First-principles data

Calculations on CaFe4As3 (space group Pnma) with r2SCAN yield a nearest neighbours (Fe–As) of 2.40 Å and a nearest neighbours (Ca–As) of 2.97 Å.
Calculations on trigonal HfCrAs2 (space group P-3m1, #164) with r2SCAN yield a sizes of spin moments (with spin-orbit coupling, Cr) of 3.05 μB.